Computed values

Crystal & Symmetry & Functional & Principal EFG component V$_{zz}$ at the La site [×10²¹ V/m²] & EFG asymmetry parameter η at the La site & Magnitude of the La quadrupole coupling constant [MHz] & max. NQR freq. (La) [MHz] & Principal EFG component V$_{zz}$ at the Sn site [×10²¹ V/m²] & EFG asymmetry parameter η at the Sn site \\
\hline
Sn$_{2}$IrLa & Cmcm, No. 63 & DFT (r2SCAN) & -9.80 & 0.89 & 48.8 & 9.58 & 15.0 & 0.42 \\